formula, symmetry, functional, B_0 [GPa]
Al3IrMg2, No. 194, PET-OMat-S (machine-learned potential), 100